We ran DFT (r2SCAN) on ZnTe:P (F-43m, N_P = 5.6×10²⁰ cm⁻³, 3.12% of Te sites) (periodic impurities in the neutral charge state, lattice vectors from r2SCAN+rVV10 before doping) (remark: the same calculation in HSE06 missed its lab check) and found that its change in conductivity effective mass on including SOC (pristine host, rigid-band model, same hole density) is 13 %. When an O atom (bonded to 4 Zn; 3.37 Å from the defect) at an O vacancy holding two H (charge +2; as one H on metal and a hydroxyl; the missing O was bonded to 1 Ga and 3 Zn; nearest metals Ga at 1.7 Å, Zn at 2.1 Å, Zn at 2.1 Å, Zn at 2.3 Å and Zn at 3.4 Å) in amorphous ternary oxide containing gallium and zinc in a mole ratio of 1 to 5 is calculated with DFT (r2SCAN) (remark: such values missed their lab check; a learned potential made the glass; the sign means little, as η is near 1), the C_Q(¹⁷O) is 2.43 MHz and the electric field gradient asymmetry parameter is 0.95.